Al4Sb3Se (Pmm2), on the lattice of Sc4Sb3Se / r2SCAN+SOC / DOS near EF (about ±0.2 eV): 0.347 states/eV per atom
CeCo2P2 (I4/mmm) / DFT-LDA / DOS near EF (about ±0.2 eV): 1.030 states/eV per atom / spin polarization near the Fermi level: -14.14 % / largest single-site spin moment (m_max): 0.592 μ_B
ErCu4In (F-43m) / HSE06 hybrid DFT / DOS near EF (about ±0.2 eV): 1.281 states/eV per atom / spin polarization near the Fermi level: -93.77 %
ReVS3Se (P3m1) / r2SCAN+rVV10 / DOS near EF (about ±0.2 eV): 0.883 states/eV per atom
AuAsTe4 (C2/m), -1.5% uniaxial strain along [100] / optB86b-vdW / DOS near EF (about ±0.2 eV): 0.467 states/eV per atom
InGa3N2As2 (R3m) / r2SCAN+SOC / DOS near EF (about ±0.2 eV): 0.173 states/eV per atom
Sc3PdAg2 (P4/mmm) / r2SCAN meta-GGA / DOS near EF (about ±0.2 eV): 0.718 states/eV per atom / Drude plasma energy ħω_p averaged over directions: 5.217 eV / Drude plasma frequency for light polarized in the basal plane: 5.535 eV / ħω_p,c: 4.514 eV / ρ0λ averaged over transport directions: 9.896 10⁻¹⁶ Ω m² / ρ0λ within the basal plane: 9.220 10⁻¹⁶ Ω m²
Cu (Fm-3m), +2% uniaxial strain along [110], other dimensions held / MS-PBEl / DOS near EF (about ±0.2 eV): 0.299 states/eV per atom / average vF: 10.93 10⁵ m/s / strain energy: 1.278 meV/atom / σ (uniaxial, tension positive): 4.189 GPa
AgCu3Ga2 (P3m1), on the lattice of AgCu3Al2 / DFT-LDA / DOS near EF (about ±0.2 eV): 0.293 states/eV per atom
V3Mo (P4/mmm) / r2SCAN meta-GGA / DOS near EF (about ±0.2 eV): 1.423 states/eV per atom / average vF: 3.814 10⁵ m/s / Drude plasma energy ħω_p averaged over directions: 7.278 eV / Drude plasma frequency for light polarized in the basal plane: 7.124 eV / ħω_p,c: 7.577 eV / ρ0λ averaged over transport directions: 4.439 10⁻¹⁶ Ω m²
La2Ir2Ni (Immm) / DFT-LDA / DOS near EF (about ±0.2 eV): 0.513 states/eV per atom
Ta2VN3 (Amm2) / DFT-LDA / DOS near EF (about ±0.2 eV): 0.114 states/eV per atom